Computed values

Compound & Symmetry & Functional & ¹¹⁹Sn isomer shift [mm/s] \\
\hline
Gd2SnS5 & Pbam & r²SCAN+rVV10, calibrated & 1.21 \\
Cs$_{2}$SnO$_{3}$ & Cmcm, no. 63 & r²SCAN+rVV10, calibrated & 0.48 \\